[HSE06 hybrid DFT] scandium oxyorthosilicate in Cmc21, No. 36: calculated band gap = 5.96 eV
[PET-OMat-S (machine-learned potential)] WTiSiGe3 in Amm2, No. 38: formation energy = -0.16 eV/atom
[r2SCAN meta-GGA] CuAu2AsTe4 in I-42m, No. 121: mean distance to the nearest neighbour = 2.617 Å, lattice constant a = 6.135 Å, lattice constant c = 12.46 Å, mean distance from the Te site to its 4 nearest neighbours = 2.672 Å
[HSE06 hybrid DFT] Mg2CdHg4S7 in R3m, +1.5% biaxial strain in the (0001) plane, other dimensions held: mean distance to the nearest neighbour = 2.537 Å, shortest distance from Cd to its first shell of neighbours = 2.567 Å, longest distance from Cd to its first shell of neighbours = 2.574 Å